Calculated properties

PdPS (Pbcn), (100) surface by r²SCAN+rVV10 → surface energy per unit area 0.2 J/m2
ordered ZnSb0.5As0.5(001) surface (P2_12_12_1, #19) by r²SCAN+rVV10 → ionization potential 4.7 eV
LaCoBN (P4/nmm, #129) by r2SCAN → ρ 7.24 g/cm3, energy relative to the most stable decomposition products 21 meV atom⁻¹, atomization energy per atom 5.88 eV atom⁻¹, density of states at the Fermi level 0.19 per eV per atom
Li3AgPb2Te4 (P3m1, #156), gap: HSE06, wavelength: 365, period: 100, width: 30, height: 100 by Meep, on r²SCAN+rVV10 with the gap of HSE06 → extinction ratio of the wire-grid polariser at a wavelength of 365 nm 36.3 dB, WGP transmittance at 365 nm 70 %
Ca2Al3Zr14N19 (R3m, #160) by r2SCAN → ratio of the second-largest to the largest principal plasma energy 1, solar absorptance αs (flat surface) 51 %, daylight transmittance at a film thickness of 10 nm 40 %, LSPR quality factor −ε′/ε″ (λ = 800 nm) 0.00, reflectivity at 800 nm 56 %, reflectivity difference ΔR between polarisations at λ = 800 nm 10 points
LiBa4Ge2ON5 (P-1, #2) by HSE06 → calculated bandgap 3.1 eV
MgCoGe (P4/nmm) by r2SCAN → r2SCAN resistivity of a square wire of width 8 nm at 300 K 31.4 μΩ·cm
Sr3Cd3Sb4 (I-43d) by r2SCAN → ρ 6.02 g/cm3, energy relative to the most stable decomposition products 120 meV atom⁻¹, atomization energy per atom 2.60 eV atom⁻¹
MgCoMo4O8 (F-43m), temperature: 300 by r²SCAN+U (remark: without scattering by spins) → r2SCAN+U Boltzmann-transport lattice thermal conductivity κl along the highest-κ direction at 300 K 21.41 W/m-K, κl,avg (300 K, isotopically pure, BTE, r²SCAN+U) 22.16 W/m-K, lattice thermal conductivity along the a axis at 300 K from the Boltzmann transport equation with r2SCAN+U 21.41 W/m-K, r2SCAN+U phonon thermal conductivity in the b direction at 300 K from the Boltzmann transport equation 21.41 W/m-K, phonon thermal conductivity in the c direction at 300 K from the BTE with r2SCAN+U force constants 21.41 W/m-K
TiNbO4 (Pnc2) by r²SCAN+U (remark: the magnetic order is undecided) → magnetic moment 0.2 μ_B/atom
Bi6UO12 (R-3, #148), temperature: 900, bands: hse06, carriers: electrons, doping: 19 by r²SCAN's bands fitted to HSE06's (with spin-orbit coupling) → HSE06 band gap of the underlying bands, including spin–orbit coupling 3.01 eV
NaTaTe2(10-12) surface (P6_3/mmc, #194) by r2SCAN → surface energy per unit area 0.4 J/m2
ZnMo2O4(311) surface (Fd-3m, #227) by r²SCAN+U → surface energy per unit area 1.7 J/m2
Hg2MoO4 (P2/c) by r²SCAN with independent particles and HSE06's gap, at long wavelengths → zero-frequency birefringence at the independent-particle level 0.352, n(0) (IPA) 2.14
AgNi2TeO6 (P1, #1) by Boltzmann equation in the hybrid HSE06 (remark: without scattering by spins, k-mesh untested) → κL,max/κL,min at 300 K (HSE06, BTE) 1.70, lattice contribution to the thermal conductivity at 300 K, minimized over direction (Boltzmann equation, HSE06 hybrid functional) 4.10 W/m-K, average κL at 300 K (HSE06, BTE) 5.68 W/m-K
Na2Ca2Bi3 (I2_13, #199) by r2SCAN → formation energy per atom -0.6 eV atom⁻¹